Computed values

At the r²SCAN shifted to the HSE06 gap level, Na2H2P2O7 [Fddd] shows a direct absorption onset at α = 1 μm⁻¹ of 8.05 eV, a calculated absorption onset energy minus bandgap of 0.85 eV, a direct absorption onset at α = 10 μm⁻¹ of 8.93 eV, a direct absorption coefficient at 589 nm of 0.00 per μm and an ideal solar conversion efficiency of a 0.5 micron thick PV cell without phonon-assisted absorption of 0.0 %.

According to DFT (r2SCAN), Ga2Ta2Hf [P4/mbm] has an unscreened free-carrier plasma energy ħω_p of 4.32 eV, a smallest principal Drude plasma energy ħω_p of 3.25 eV, a lowest plasmon energy ħω_pl of 19.28 eV, a total solar absorptance of an opaque surface of 48 %, a visible light transmittance of a 10 nm film of 30 % and a spectral width of the indefinite-permittivity range of 0.00 eV.

At the DFT (r2SCAN) level, SrFeIO6 [P312] shows a magnetization M of 0.00 μ_B/atom.

At the DFT (r2SCAN) level, NbTiGe [P-62m] shows a number of electrons in occupied 4p states per Ge atom of 3.1 and an occupied Ge 4p band centre relative to EF of -3.62 eV.

At the DFT (r2SCAN) level, Zn2Au8Ag3 [Cmmm] shows a D(EF) of 0.23 per eV per atom.

At the r²SCAN+rVV10 level, U2S3I2 [C2/m] shows a volume per atom of 26.6 Å3/atom.

At the DFT (r2SCAN) level, AlCu2SrSi [Imm2] shows a D(EF) of 0.37 per eV per atom.

At the DFT (r2SCAN) level, Co4IrGa5 [P4/mmm] shows a volume per atom of 12.1 Å3/atom.